Simulation summary

crystal, case, method, remark, "O 1s BE (vs. E_vac of the adsorbate-free surface, one-point calibration to experiment) [eV]", EB(O 1s) − EB(substrate O 1s) [eV]
clean monoclinic HfO2(001) surface, "surface O atom (bonded to Hf, and to N of the adsorbate; 0.4 Å above the adsorbate-free surface's top heavy atom; one of 2 alike) beside reacted NF3 (split into N (on O) and 3 × F (on Hf)), coverage = 0.95/nm2", PBEsol ΔSCF on r2SCAN+rVV10 geometries, "its lab check passed, but had no case like this; the surface is metastable, as it has a lower form; other products may be lower; less sure, as electrons probably drifted into a level that the hole pulls down", 538.60, 2.42